crystal & case & functional & remark & result \\
\hline
dissociation of adsorbed SiF₂I into adsorbed SiFI and an adsorbed F atom on Si-terminated IrSi(011) (axes b < a < c) & - & optB88-vdW//rev-vdW-DF2 & not checked against measurements & reaction energy with each species adsorbed separately -0.46 eV \\
a-InGaZnO (In:Ga:Zn = 3:1:2) & O atom (neighbours In at 2.04 Å (which has 5 O), In at 2.07 Å (5 O), In at 2.08 Å (5 O)), non-defective cell, melt-quench realization 3 & r2SCAN ΔSCF & not checked against measurements; a learned potential made the glass & O 1s XPS binding energy shift vs. the mean over O atoms in the defect-free film -0.43 eV \\
reaction (Cp)* → cyclo[CCHCHCHCH]* + H* on Si-terminated C49-TiSi2(021) (axes a < c < b) & - & optB88-vdW//rev-vdW-DF2 & not checked against measurements & reaction energy with each species adsorbed separately -0.09 eV \\
the gas-phase reaction Al(N(CH3)2)2(CH3) → AlH(N(CH3)2)(CH3) + CH3NCH2 & - & CCSD(T)//PBE0-D3(BJ) & the same calculation in ωB97M-V missed its lab check & ΔH_rxn at 298 K 164.8 kJ mol⁻¹ \\
I-covered Cu(110) at a coverage of 8.4 I atoms/nm², starting from the clean surface & reaction I(g) → I(surface), 0.72 nm² slab cell & r2SCAN+rVV10 & this method missed its lab check; a rebuilt layer, which a real surface needn't reach & avg. reaction energy, zero to current coverage -2.77 eV \\
amorphous InGaZnO4 of low density (4.75 g/cm³) & O atom (bonded to 2 In and 1 Zn; 3.20 Å from the defect) at interstitial H (charge -1; as a hydroxyl; nearest metals Ga at 2.3 Å, Zn at 2.4 Å, In at 2.6 Å, Zn at 2.9 Å and In at 3.0 Å) & HSE06 on r2SCAN geometries & such values missed their lab check; a learned potential made the glass; metals trap two of the electrons, and in HSE06 such forms are almost never as stable as charge +1 & ¹⁷O C_Q 5.59 MHz \\
wurtzite AlN with Mg on 16.7% of the cation sites and Zr on 16.7% of the cation sites & (0001) film at +3% biaxial strain, one quasi-random Al32Mg8Zr8N48 cell & r2SCAN+rVV10 & this method missed its lab check & k_t² 34.9 % \\
CO adsorbed on Rh(211) & - & RPBE//rev-vdW-DF2 & the same calculation in rev-vdW-DF2 missed its lab check on binding energies & harmonic ΔG_ads at 200 °C, 10 Pa -0.60 eV; harmonic ΔG_ads at 300 °C, 10 Pa -0.37 eV; harmonic ΔG_ads at 400 °C, 10 Pa -0.15 eV \\
gaseous SiMe3F⁺ & doublet, cation of: fluorotrimethylsilane & ωB97X-D3(BJ) & - & highest Hirshfeld spin population on one methyl ligand 0.67; F Hirshfeld spin population 0.04 \\
product-side complex on the gas-phase ligand-exchange pathway from TaF₅ + Al(C₂H₅)₃ to Ta(C₂H₅)F₄ + Al(C₂H₅)₂F & singlet state & ωB97M-V//ωB97X-D3(BJ) & not checked against measurements & ΔH(298 K) relative to separated reactants -177.9 kJ mol⁻¹ \\
clean AlN(000-1) surface with aluminum adatoms in a (2×2) arrangement & reaction SiH4(g) → SiH3* + H* (dissociative adsorption; SiH3 goes to the Al adatom and H to the N rest atom) at an adatom and the nearest rest atom (bare Al and bare N), in-plane supercell area 1.00 nm² & transition-state theory on r2SCAN+rVV10 & this method missed its lab check on barriers; a lower path may exist & log10 of the rate constant in s⁻¹ from the adsorbed state at 1100 °C 12.2; log10 of the rate constant in s⁻¹ from the adsorbed state at 1350 °C 12.3; log10 of the rate constant in s⁻¹ from the adsorbed state at 1600 °C 12.3 \\
gaseous GaMe3(PH3) & - & PBE0-D3(BJ) & - & dipole moment of the molecule, μ 2.98 D; HOMO eigenvalue -6.99 eV; calculated frontier orbital energy gap 6.46 eV; ZPE correction to the electronic energy 349.3 kJ mol⁻¹; entropy at 298 K and standard pressure 435 J/(mol K); harmonic wavenumber of the most intense infrared absorption 741 cm-1 \\